{"compound": "monoclinic O₂Zr", "system": "iridium at the zirconium position, charge +3, spin 2, about C1 symmetry, nucleus: Zr with 7 O at 2.04 to 2.26 Å, 3.23 Å from the atom with the most spin", "method": "HSE06 hybrid DFT", "remark": "hardly checked against measurements for such a metal; the isotropic part lacks core polarization", "axial ⁹¹Zr hyperfine coupling b (A∥ = a + 2b) [MHz]": -0.85}